Simulation summary

[DD-r²SCAN + one-dimensional multiphonon theory with HSE06 coupling] rutile TiO₂ (P4₂/mnm, tetragonal), point defect Rh_Ti, net spin 1 μB at charge 0 and 0 μB at charge -1 (remark: depends on the cell's size; the host also self-traps holes; other routes probably dominate; such values missed their lab check badly, and real capture can be far faster): direct NMP hole capture cross section, 300 K, charge state -1 = 6.5e-16 cm²
[DFT (r2SCAN)] amorphous InGaZnO4, O atom (bonded to 2 In, 1 Ga and 1 Zn; 2.72 Å from the defect) at an O vacancy holding one H (charge -1; as H on metal; the missing O was bonded to 3 In and 1 Zn; nearest metals In at 1.7 Å, Zn at 1.7 Å, In at 2.1 Å, In at 2.5 Å and Ga at 3.6 Å) (remark: not checked against measurements; a learned potential made the glass; it may ionize in a larger cell; metals trap two of the electrons, and in HSE06 such forms are almost never as stable as charge +1; without the cell's charged background, about 0.2 eV higher per unit of positive charge; with the core hole its sign may differ): initial-state chemical shift of the O 1s binding energy from its mean in the defect-free film = -0.06 eV, initial-state oxygen 1s core-electron binding energy minus that of the same atom without the defect = 0.26 eV
[HSE06 on r²SCAN geometries] a-GaZnO (Ga:Zn = 1:2), O atom (bonded to 2 Ga and 1 Zn; 2.52 Å from the defect) at an O vacancy holding two H (charge +2; as one H on metal and a hydroxyl; the missing O was bonded to 2 Ga and 1 Zn; nearest metals Ga at 1.9 Å, Ga at 1.9 Å, Ga at 2.9 Å, Zn at 3.0 Å and Zn at 3.3 Å) (remark: such values missed their lab check; a learned potential made the glass; the sign means little, as η is near 1): ¹⁷O quadrupolar coupling constant C_Q = 5.59 MHz
[DD-PBE0 on r²SCAN geometries] additional silver atom in the amorphous Si₄O₅N₂ matrix, charge +1, mean over cells (remark: not checked against measurements; a learned potential made the glass): migration barrier over 10 Å from the lowest-energy site = 0.90 eV
[DD-r²SCAN] hexagonal La2O3 (P-3m1), Ti on La's site, net spin 0 μB at charge +1 and 1 μB at charge 0 (remark: the carrier changes its orbital on the way; from an extrapolated curve; such barriers missed their lab check, and real ones can be far lower): classical barrier for electron capture at charge state +1 (configuration-coordinate diagram) = 0.00 eV
[r²SCAN+rVV10] a single B adatom on bare CoSi2(111), ending in a Si-Co-Si trilayer: shortest distance to an Co atom at the transition state of the lowest-barrier hop = 1.85 Å, adatom height at the transition state of the easiest hop, relative to the clean surface's outermost atom = 0.64 Å, QTAIM (Bader) charge at the saddle point of the lowest-barrier hop = -0.84 e, abs(μ_spin) on the adatom (Hirshfeld, easiest-hop saddle) = 0.00 μB
[harmonic transition-state theory on optB88-vdW//rev-vdW-DF2] reaction Hf(N(CH3)2)CpN* → HfCpN* + N(CH3)2* on Hf/N-terminated HfN(100) (remark: the same calculation in rev-vdW-DF2 missed its lab check on barriers): log10(kf/s⁻¹) at 200 °C = -1.1, log10(kf/s⁻¹) at 300 °C = 1.4, log10(kf/s⁻¹) at 400 °C = 3.1, 300 °C reverse rate constant per site at unit coverages, log10(k/s⁻¹) = 6.9
[r²SCAN+rVV10] hydroxyl-covered α-Al₂O₃(0001) surface bearing 15.3 bridging OH groups nm⁻², reaction O-AlMeCl* + O3 → O-AlCl(CH2-OOOH)* (oxidant's insertion; following O-H* + AlMe2Cl → O-AlMeCl* + CH4; the grafted Al is bonded to one O and two OH of the surface), 1.37 nm² cell: R(C-O) in the transition-state geometry, new bond = 3.14 Å, R(H-O) in the transition-state geometry, new bond = 1.19 Å, R(C-H) in the transition-state geometry, bond broken = 1.38 Å, lower-bound estimate of the transition structure's imaginary frequency = 885 cm^-1
[PBEsol on HSE06 geometries] Si, (Bi_Si + Nᵢ) complex, charge +1, spin 1/2, about Cs symmetry, nucleus: Si with 1 N at 1.76 Å and 3 Si at 2.33 to 2.41 Å, 3.08 Å from the atom with the most spin (remark: sensitive to the k-mesh): spin density integrated over the atom's Voronoi cell = 0.024 electrons
[RPBE] Li-Rh compound LiRh₃ (Imm2, orthorhombic) (remark: not checked against measurements): square of the intraband plasma energy along the a axis = 56.3 eV², square of the intraband plasma energy along the b axis = 21.8 eV², (ħω_p,c)² = 33.5 eV²
[hybrid DFT (HSE06)] a Ga vacancy near the interface of pseudomorphic Al0.5Ga0.5N on GaN(0001), 3.6 Å into the GaN from interface 1, the Ga face, (0001), of GaN against Al0.5Ga0.5N, at a site bonded to 4 N (remark: one site in one model; a metastable level; the defect moves or rebonds away from this site; a broken-symmetry spin state; this method missed its lab check): energy of the +2/+1 transition level relative to the valence-band edge of GaN = 0.94 eV, CTL (+2/+1) depth below the GaN CBM = 2.27 eV, energy of the +2/+1 transition level relative to the valence-band edge of Al₀.₅Ga₀.₅N = 1.37 eV, CTL (+2/+1) depth below the Al₀.₅Ga₀.₅N CBM = 2.78 eV
[ωB97M-V/SMD//B3LYP-D4 with no outer waters] aqueous [Bi(C₂H₄NO₂)(OH)(H₂O)₃]⁺ ion, pentagonal pyramidal, singlet, ligand bound by 1 amine N and 1 carboxyl O; ligand, in any protonation state: glycinate: partial charge on Bi from IAO population analysis = 1.73 e, IAO partial charge summed over the glycinate ligand = -0.49 e, mean q_IAO per H₂O ligand = 0.10 e, sum of IAO atomic charges over the OH ligand = -0.54 e, maximum hydrogen IAO charge = 0.428 e
[r²SCAN with HSE06 band edges] luzonite Ga₀.₇₅Al₀.₂₅As (P4̄3m, cubic), point defect Nᵢ, an ordered alloy, with the pure elements as reservoirs (remark: a lower state may be missing; not checked against measurements): E_form (EF at midgap) = 2.25 eV, defect charge state q (EF at midgap) = -1 e
[ωB97X-D3(BJ)] first-order saddle point on the gas-phase ligand-exchange pathway from RuOF₄ + SiH₂Cl₂ to RuH(O)F₃ + SiHCl₂F, singlet path: absolute value of the imaginary frequency = 173 cm^-1, length of the extra ruthenium-silicon bond connecting the two reaction partners = 2.97 Å, MBO of the extra Ru–Si bond between the two reactants = 0.19, Σq_Hirshfeld (atoms of reactant 1) = 0.01 e
[HSE06 on r²SCAN geometries] GaN (gallium nitride) (P6₃mc, hexagonal), substitutional Y on the Ga site at a perfect basal ⟨a⟩ screw dislocation, Burgers vector 1/3⟨11-20⟩, line along ⟨11-20⟩, core structure: shuffle set, in the middle of a six-membered ring, one defect per 12.7 Å of line (remark: the same calculation in r2SCAN missed its lab check in Si): binding energy to the dislocation (positive = attractive) at a Fermi level 0.16 eV above the VBM = 1.72 eV, binding energy to the dislocation (positive = attractive) at a Fermi level 2.98 eV above the VBM = 1.72 eV
[ωB97M-V/C-PCM//B3LYP-D4 with no outer waters and a literature proton hydration energy] the aqueous equilibrium [Cr(C2H7O7P2)(H2O)5]²⁺ ⇌ [Cr(C2H6O7P2)(H2O)4]⁺ + H2O + H⁺, ligand, in any protonation state: 1-hydroxyethane-1,1-diphosphonate (remark: the same calculation in ωB97M-V/SMD missed its lab check): acid dissociation exponent at 25 °C = -12.6